Simulation summary

InTlF3 (C2/m), (110) slab, film 4.2 angstroms in thickness / HSEsol / ionisation energy 7.10 eV